## Sc4Ir3Ag (space group R-3m), neutral Ir-on-Ag antisite, 32-atom cell
PBEsol results
density of states N(E) averaged over approximately EF ± 0.4 eV: 0.460 states/eV per atom

## tetragonal TiNbMo6 (space group P4/mmm), neutral Mo-on-Nb antisite, 32-site supercell
HISS results
density of states N(E) averaged over approximately EF ± 0.4 eV: 0.484 states/eV per atom

## monoclinic ScHfZr2N (space group P2/m), Bi incorporated on the Sc sublattice, on 1 of 6 sublattice sites
rev-vdW-DF2 results
density of states N(E) averaged over approximately EF ± 0.4 eV: 0.895 states/eV per atom

## Ta2Si (space group I4/mcm), Cu substituting for Si, 1 in 8
r²SCAN-L results
density of states N(E) averaged over approximately EF ± 0.4 eV: 0.568 states/eV per atom

## rhombohedral V2Mo2Al3 (space group R-3m), neutral Mo-site vacancy, 28-site supercell
HSE06 results
density of states N(E) averaged over approximately EF ± 0.4 eV: 0.412 states/eV per atom

## perovskite NaOsO3, (100) surface, 8.0 Å slab
r²SCAN+rVV10 results
density of states N(E) averaged over approximately EF ± 0.4 eV: 0.573 states/eV per atom

## Nb7Pt (space group R-3m), neutral Nb vacancy (site 3 of 3), 32-atom cell
N12 results
density of states N(E) averaged over approximately EF ± 0.4 eV: 0.960 states/eV per atom

## IrCo2Pt (space group P4/nmm), Cu substituting for Pt, 1 in 8
r2SCAN results
density of states N(E) averaged over approximately EF ± 0.4 eV: 0.894 states/eV per atom
DOS spin polarization near EF: -39.08 %
total spin moment ms of the cell: 41.69 Bohr magnetons
highest spin moment of any atom: 2.116 Bohr magnetons